Calculated properties

[NiF$_{4}$(H$_{2}$O)$_{2}$]²⁻ in aqueous solution, distorted octahedral, triplet; ωB97M-V/SMD//B3LYP-D4 with no outer waters (remark: a species may have a lower form); lowest Ni–F Wiberg bond index: 0.16; largest WBI among the Ni–F bonds: 0.21; Wiberg bond index (WBI) of the Ni–water bond: 0.10